First-principles data

| Compound | Symmetry | Functional | Remark | Exothermicity of the H2 uptake reaction [eV per molecule] |
|---|---|---|---|---|
| Y3ZnIn2 | P-3m1, #164 | DFT-r2SCAN | the crystal is unstable | 2.40 |